Q: What does PET-OMAD-S+D3(BJ) (machine-learned potential) give for orthorhombic InAlP2 (space group Pmc2_1)?
A: The formation enthalpy is -0.32 eV/atom.